First-principles data

amorphous In-Ga-Zn oxide (In:Ga:Zn = 1:3:6), O atom (bonded to 2 Ga and 1 Zn; 3.57 Å from the defect) at an O vacancy (charge 0; the missing O was bonded to 2 Ga and 1 Zn; nearest metals Ga at 1.0 Å, Ga at 2.0 Å, Zn at 2.4 Å, Zn at 3.1 Å and Zn at 3.6 Å) by LAK on r2SCAN geometries (remark: such values missed their lab check; a learned potential made the glass) -> ¹⁷O QCC (C_Q) 4.54 MHz
amorphous mixed oxide of indium, gallium and zinc in the atomic proportions 3:1:1, O atom (bonded to 3 In and 1 Ga at 1.91 to 2.46 Å), defect-free, quenched sample 5 by HSE06 on r2SCAN geometries (remark: such values missed their lab check; a learned potential made the glass) -> ¹⁷O QCC (C_Q) 3.80 MHz
amorphous Ga-Zn oxide (Ga:Zn = 2:1), O atom (bonded to 3 Ga; 3.31 Å from the defect) at an O vacancy holding two H (charge 0; as two H on metals; the missing O was bonded to 2 Ga and 2 Zn; nearest metals Ga at 2.2 Å, Ga at 2.4 Å, Zn at 2.5 Å, Zn at 2.6 Å and Ga at 3.6 Å) by r2SCAN (remark: such values missed their lab check; a learned potential made the glass) -> ¹⁷O QCC (C_Q) 5.51 MHz, asymmetry parameter η of the electric field gradient tensor 0.15
amorphous mixed oxide of indium, gallium and zinc in the atomic proportions 3:2:1, O atom (bonded to 2 In and 1 Ga; to 3 In and 1 Ga without the defect; 2.12 Å from the defect) at an O vacancy (charge +2; the missing O was bonded to 2 In, 1 Ga and 1 Zn; nearest metals In at 2.4 Å, In at 2.5 Å, Ga at 2.6 Å, Zn at 2.9 Å and Zn at 3.0 Å) by r2SCAN (remark: such values missed their lab check; a learned potential made the glass) -> ¹⁷O QCC (C_Q) 5.61 MHz, asymmetry parameter η of the electric field gradient tensor 0.33
amorphous mixed oxide of indium, gallium and zinc in the atomic proportions 1:2:1, O atom (bonded to 2 Ga and 1 Zn at 1.83 to 2.03 Å), defect-free, quenched sample 6 by r2SCAN (remark: such values missed their lab check; a learned potential made the glass) -> ¹⁷O QCC (C_Q) 4.57 MHz, asymmetry parameter η of the electric field gradient tensor 0.33
amorphous mixed oxide of indium, gallium and zinc in the atomic proportions 1:4:1, O atom (bonded to 3 Ga; 2.22 Å from the defect) at an O vacancy holding two H (charge +2; as one H on metal and a hydroxyl; the missing O was bonded to 1 In, 1 Ga and 1 Zn; nearest metals Ga at 2.0 Å, In at 2.2 Å, Zn at 2.2 Å, Ga at 3.2 Å and Ga at 3.8 Å) by HSE06 on r2SCAN geometries (remark: such values missed their lab check; a learned potential made the glass) -> ¹⁷O QCC (C_Q) 4.58 MHz
amorphous mixed oxide of indium, gallium and zinc in the atomic proportions 2:1:3, O atom (bonded to 3 In; 3.62 Å from the defect) at interstitial H (charge +1; as a hydroxyl; nearest metals In at 2.5 Å, In at 2.6 Å, Ga at 2.6 Å, Zn at 2.7 Å and In at 2.7 Å) by LAK on r2SCAN geometries (remark: such values missed their lab check; a learned potential made the glass) -> ¹⁷O QCC (C_Q) 4.98 MHz
amorphous In-Ga mixed oxide with a molar In-to-Ga ratio of 1:2, O atom (bonded to 1 In and 2 Ga; 2.67 Å from the defect) at an O vacancy holding two H (charge +2; as one H on metal and a hydroxyl; the missing O was bonded to 3 Ga; nearest metals Ga at 1.8 Å, Ga at 2.3 Å, Ga at 2.7 Å, Ga at 3.0 Å and Ga at 3.0 Å) by LAK on r2SCAN geometries (remark: such values missed their lab check; a learned potential made the glass) -> ¹⁷O QCC (C_Q) 3.85 MHz
amorphous mixed oxide of indium, gallium and zinc in the atomic proportions 10:1:1, O atom (bonded to 2 In and 1 Ga; 3.69 Å from the defect) at an O vacancy (charge +2; the missing O was bonded to 2 In and 1 Ga; nearest metals Ga at 2.1 Å, In at 2.4 Å, In at 2.4 Å, Zn at 2.9 Å and In at 3.5 Å) by LAK on r2SCAN geometries (remark: such values missed their lab check; a learned potential made the glass) -> ¹⁷O QCC (C_Q) 5.44 MHz
amorphous-phase Ga2O3, O atom (bonded to 3 Ga; 2.76 Å from the defect) at an O vacancy holding two H (charge 0; as two H on metals; the missing O was bonded to 3 Ga; nearest metals Ga at 1.9 Å, Ga at 2.2 Å, Ga at 2.6 Å, Ga at 2.7 Å and Ga at 2.9 Å) by LAK on r2SCAN geometries (remark: such values missed their lab check; a learned potential made the glass) -> ¹⁷O QCC (C_Q) 4.98 MHz
amorphous Ga-Zn mixed oxide with a molar Ga-to-Zn ratio of 5:1, O atom (bonded to 3 Ga; 3.24 Å from the defect) at interstitial H (charge -1; as a hydroxyl; nearest metals Zn at 2.3 Å, Ga at 2.3 Å, Ga at 2.4 Å, Ga at 2.7 Å and Ga at 3.0 Å) by HSE06 on r2SCAN geometries (remark: such values missed their lab check; a learned potential made the glass; metals trap two of the electrons; includes a lasting rearrangement of the glass) -> ¹⁷O QCC (C_Q) 4.37 MHz
amorphous In-Zn mixed oxide with a molar In-to-Zn ratio of 1:3, O atom (bonded to 2 In and 2 Zn; 2.01 Å from the defect) at an O vacancy holding two H (charge +2; as one H on metal and a hydroxyl; the missing O was bonded to 3 In and 1 Zn; nearest metals Zn at 1.7 Å, In at 2.0 Å, In at 2.6 Å, In at 3.0 Å and In at 3.6 Å) by r2SCAN (remark: such values missed their lab check; a learned potential made the glass) -> ¹⁷O QCC (C_Q) -3.46 MHz, asymmetry parameter η of the electric field gradient tensor 0.53
amorphous Ga-Zn mixed oxide with a molar Ga-to-Zn ratio of 1:2, O atom (bonded to 1 Ga and 3 Zn; to 1 Ga and 2 Zn without the defect; 3.36 Å from the defect) at an O vacancy holding one H (charge -1; as H on metal; the missing O was bonded to 1 Ga and 3 Zn; nearest metals Ga at 1.8 Å, Zn at 2.1 Å, Zn at 2.2 Å, Zn at 2.8 Å and Zn at 3.2 Å) by LAK on r2SCAN geometries (remark: such values missed their lab check; a learned potential made the glass; metals trap two of the electrons, and in HSE06 such forms are almost never as stable as charge +1) -> ¹⁷O QCC (C_Q) 4.11 MHz
amorphous mixed oxide of indium, gallium and zinc in the atomic proportions 5:1:6, O atom (bonded to 2 In and 2 Zn; 3.83 Å from the defect) at interstitial H (charge +1; as a hydroxyl; nearest metals Ga at 2.4 Å, In at 2.6 Å, Zn at 2.9 Å, In at 3.1 Å and In at 3.2 Å) by r2SCAN (remark: such values missed their lab check; a learned potential made the glass) -> ¹⁷O QCC (C_Q) 2.73 MHz, asymmetry parameter η of the electric field gradient tensor 0.49
amorphous In-Ga oxide (In:Ga = 1:5), O atom (bonded to 1 In and 2 Ga at 1.81 to 2.12 Å), defect-free, quenched sample 4 by HSE06 on r2SCAN geometries (remark: such values missed their lab check; a learned potential made the glass) -> ¹⁷O QCC (C_Q) 6.01 MHz
amorphous mixed oxide of indium, gallium and zinc in the atomic proportions 5:1:3, O atom (bonded to 4 In; 2.91 Å from the defect) at interstitial H (charge +1; as a hydroxyl; nearest metals Ga at 2.5 Å, In at 2.6 Å, In at 2.6 Å, In at 2.9 Å and In at 3.1 Å) by HSE06 on r2SCAN geometries (remark: such values missed their lab check; a learned potential made the glass; the sign means little, as η is near 1) -> ¹⁷O QCC (C_Q) 4.05 MHz
amorphous In-Zn mixed oxide with a molar In-to-Zn ratio of 2:1, O atom (bonded to 3 In and 1 Zn; 2.97 Å from the defect) at interstitial H (charge -1; as a hydroxyl; nearest metals Zn at 2.5 Å, Zn at 2.6 Å, In at 2.7 Å, In at 2.8 Å and In at 2.9 Å) by HSE06 on r2SCAN geometries (remark: such values missed their lab check; a learned potential made the glass; metals trap two of the electrons, and in HSE06 such forms are almost never as stable as charge +1; includes a lasting rearrangement of the glass; the sign means little, as η is near 1) -> ¹⁷O QCC (C_Q) 1.57 MHz
amorphous In-Zn oxide (In:Zn = 1:5), O atom (bonded to 2 In and 2 Zn; 3.54 Å from the defect) at interstitial H (charge -1; as H on metal; nearest metals Zn at 1.6 Å, Zn at 1.8 Å, Zn at 2.2 Å, Zn at 3.3 Å and Zn at 3.3 Å) by HSE06 on r2SCAN geometries (remark: such values missed their lab check; a learned potential made the glass; usually not the lowest form at this charge; includes a lasting rearrangement of the glass) -> ¹⁷O QCC (C_Q) -2.62 MHz
amorphous mixed oxide of indium, gallium and zinc in the atomic proportions 1:3:2, O atom (bonded to 1 In, 1 Ga and 1 Zn; 3.77 Å from the defect) at an O vacancy with one H 2.5 Å away (charge -1; as H on metal; the missing O was bonded to 2 In, 1 Ga and 1 Zn; the metals nearest to the vacant site are In at 1.8 Å, In at 1.9 Å, Ga at 2.3 Å, Zn at 2.5 Å and Zn at 3.7 Å) by r2SCAN (remark: such values missed their lab check; a learned potential made the glass; metals trap two of the electrons, and in HSE06 such forms are almost never as stable as charge +1) -> ¹⁷O QCC (C_Q) 5.31 MHz, asymmetry parameter η of the electric field gradient tensor 0.31
amorphous Ga-Zn mixed oxide with a molar Ga-to-Zn ratio of 1:5, O atom (bonded to 1 Ga and 2 Zn; 3.24 Å from the defect) at an O vacancy holding one H (charge -1; as H on metal; the missing O was bonded to 4 Zn; nearest metals Zn at 1.6 Å, Zn at 1.7 Å, Zn at 1.7 Å, Zn at 2.2 Å and Zn at 3.5 Å) by LAK on r2SCAN geometries (remark: such values missed their lab check; a learned potential made the glass; metals trap two of the electrons, and in HSE06 such forms are almost never as stable as charge +1) -> ¹⁷O QCC (C_Q) 4.33 MHz
amorphous In-Ga mixed oxide with a molar In-to-Ga ratio of 1:1, O atom (bonded to 3 In and 1 Ga; 3.10 Å from the defect) at an O vacancy with one H 3.0 Å away (charge +1; as H on metal; the missing O was bonded to 2 In and 2 Ga; the metals nearest to the vacant site are In at 2.2 Å, Ga at 2.4 Å, Ga at 2.4 Å, In at 2.8 Å and Ga at 3.4 Å) by r2SCAN (remark: such values missed their lab check; a learned potential made the glass) -> ¹⁷O QCC (C_Q) -2.93 MHz, asymmetry parameter η of the electric field gradient tensor 0.77
amorphous In-Zn mixed oxide with a molar In-to-Zn ratio of 1:2, O atom (neighbours Zn at 2.07 Å (which has 3 O), Zn at 2.07 Å (4 O), Zn at 2.11 Å (5 O), Zn at 2.13 Å (5 O), Zn at 2.32 Å (5 O); 2.67 Å from the defect) at an O vacancy (charge 0; the missing O was bonded to 4 Zn; nearest metals Zn at 1.4 Å, Zn at 1.6 Å, Zn at 1.7 Å, Zn at 2.3 Å and Zn at 3.1 Å) by HSE06 on r2SCAN geometries (remark: such values missed their lab check; a learned potential made the glass) -> ¹⁷O QCC (C_Q) -2.31 MHz, asymmetry parameter η of the electric field gradient tensor 0.77
amorphous In-Ga mixed oxide with a molar In-to-Ga ratio of 3:1, O atom (bonded to 3 In and 1 Ga; to 4 In without the defect; 3.07 Å from the defect) at interstitial H (charge -1; as a hydroxyl; nearest metals In at 2.5 Å, In at 2.5 Å, In at 2.6 Å, In at 2.8 Å and In at 3.2 Å) by LAK on r2SCAN geometries (remark: such values missed their lab check; a learned potential made the glass; metals trap two of the electrons, and in HSE06 such forms are almost never as stable as charge +1; includes a lasting rearrangement of the glass) -> ¹⁷O QCC (C_Q) -3.15 MHz
amorphous In-Ga-Zn oxide (In:Ga:Zn = 3:1:2), O atom (bonded to 3 In and 1 Zn; 3.99 Å from the defect) at an O vacancy (charge +2; the missing O was bonded to 2 In and 1 Zn; nearest metals Zn at 2.2 Å, In at 2.6 Å, In at 2.6 Å, Zn at 2.9 Å and In at 3.1 Å) by r2SCAN (remark: such values missed their lab check; a learned potential made the glass) -> ¹⁷O QCC (C_Q) -2.00 MHz, asymmetry parameter η of the electric field gradient tensor 0.60